Formula, Space group, Case, Method, Remark, Result
ScBN2, P3m1, -, PBEsol, doubtful: the cell is unstable against strain in DFT, C11 -222.2 GPa; C12 535.2 GPa; C13 150.1 GPa; C33 415.3 GPa; C44 -124.9 GPa
VMnCoCu, Pmmm, -, r²SCAN, doubtful, cell volume per atom 12.1 Å³/atom
Mo2O2ICl7, P1, (100) plane strained biaxially by -0.75%, r²SCAN+rVV10, -, total energy per atom referenced to zero strain 0.577 meV/atom; average in-plane stress (σxx + σyy)/2 (tensile > 0) -0.367 GPa
KFeSe2, C2/c, (001) plane strained biaxially by -1.5%, r²SCAN, -, d_max from K to its first coordination shell 3.530 Å; relative change in the (001) interplanar spacing 0.532 %
TiPdPt6, C2/m, -, PBEsol, -, DOS within ~0.2 eV of EF 1.028 states/eV per atom
Ti4GeSe10, P-3m1, -, HSE06+D3(BJ), -, theoretical energy band gap 0.00 eV
NaLi2Rh3S6, R-3, "[0001] axis strained by +1.6%, remaining dimensions unchanged", HSE06, -, theoretical energy band gap 2.13 eV
Mg5Y, P4/mmm, -, MACE-MPA-0 (machine-learned potential), -, relative total energy (Cmmm phase taken as zero) 14.51 meV/atom